- Mo (Im-3m), cleavage through a sheet of Se on Mo sites in the (100) plane, 2.52 Se per nm² or 1 per 4 primitive cells of the plane, neutral cell, cut between atomic planes 1.58 Å apart: DFT (r2SCAN) (remark: r2SCAN probably overstates the clean faces' magnetism) decohesion stress at 0.25 Å opening without atomic relaxation 27.5 GPa, decohesion stress at 0.45 Å opening without atomic relaxation 34.6 GPa, decohesion stress at 0.58 Å opening without atomic relaxation 35.5 GPa, decohesion stress at 0.65 Å opening without atomic relaxation 35.3 GPa, decohesion stress at 0.9 Å opening without atomic relaxation 32.0 GPa, decohesion stress at 1.4 Å opening without atomic relaxation 22.6 GPa
- Cu (Fm-3m), cleavage through a sheet of Se on Cu sites in the (100) plane, 3.92 Se per nm² or 1 per 4 primitive cells of the plane, neutral cell, cut between atomic planes 1.79 Å apart: DFT (r2SCAN) decohesion stress at 2.2 Å opening without atomic relaxation 3.46 GPa